Calculated properties

At the ωB97M-V//ωB97X-D3(BJ) level, the metathesis reaction TiI4 + BCl3 → TiClI3 + BCl2I in the gas phase (remark: not checked against measurements) shows a ΔH_rxn at 298 K of 16.3 kJ mol⁻¹, a ΔG of reaction at 100 °C and 1 bar of 5.6 kJ mol⁻¹, a ΔG of reaction at 200 °C and 1 bar of 2.4 kJ mol⁻¹, a ΔG of reaction at 300 °C and 1 bar of -0.9 kJ mol⁻¹ and a ΔG of reaction at 400 °C and 1 bar of -4.3 kJ mol⁻¹.
According to HSE06 hybrid DFT, substitutional ruthenium on the hafnium site in baddeleyite-type HfO2 (charge 0, spin 1, about C1 symmetry, nucleus: O with 1 Ru at 2.11 Å and 3 Hf at 2.15 to 2.27 Å, 2.11 Å from the atom with the most spin) has a p contribution to the site's PAW-sphere spin magnetisation of 0.030 electrons.